β-Si3N4(0001) with 6.0 NH2 and 6.0 NH per nm², N atom (in H7HfIN3Si; bonded to 2 H and Hf; accepting an H bond from N; one of 2 alike) of the adsorbed product of the step Hf-N-H* + SiH2I2 → Hf-N-SiH2I* + HI (earlier: HfCl4 binds at N-H and loses Cl as HCl, then NH3 replaces the grafted group's Cl with NH2, releasing HCl (three times)), coverage 0.67 per nm²; HSE06 ΔSCF on r²SCAN+rVV10 geometries (remark: its lab check passed, but had no case like this; the product may have lower forms); N 1s BE (vs. E_vac of the adsorbate-free surface, one-point calibration to experiment): 400.77 eV; N 1s chemical shift referenced to the substrate's own N 1s line: 0.34 eV
α-cristobalite SiO2(101) with 4.9 single silanols per nm², N atom (in C6H20HfN3O3Zr; bonded to 2 C and Hf; accepting an H bond from O; one of 3 alike) of the adsorbed product of the step Zr-O-H* + Hf(NMe2)4 → Zr-O-Hf(NMe2)3* + HNMe2 (earlier: ZrCl4 binds at O-H and loses Cl as HCl, then H2O replaces the grafted group's Cl with OH, releasing HCl (three times)), coverage 0.61 per nm²; r²SCAN ΔSCF on r²SCAN+rVV10 geometries (remark: its lab check passed, but had no case like this; the product may have lower forms); N 1s BE (vs. E_vac of the adsorbate-free surface, one-point calibration to experiment): 403.00 eV